First-principles data

Within r²SCAN, RbNaSiF6 (P312) is found to have a mean Bader basin volume (Rb) of 27.3 Å³, a mean Bader basin volume (Na) of 8.3 Å³, a mean Bader basin volume (Si) of 2.3 Å³ and a mean Bader basin volume (F) of 16.1 Å³.
monoclinic Ag3 Br1 Cl2 (Cc, No. 9) was studied in r2SCAN+rVV10, where its field gradient Vzz (Br) equals 11.7 ×10²¹ V/m², its field gradient's asymmetry (Br) equals 1, its quadrupole coupling size (Br) equals 87.5 MHz and its highest NQR line (Br) equals 50.5 MHz.